delta′-niobium mononitride in P6_3/mmc, neutral nitrogen monovacancy, N-rich limit, 36-atom supercell / DFT-LDA (remark: doubtful: it includes the strain energy of another functional's geometry) / formation energy: 4.2 eV
Ge3STe2 in Cm, (010) surface, 6.1 Å film / GGA-PBEsol / CBM depth below vacuum: 4.3 eV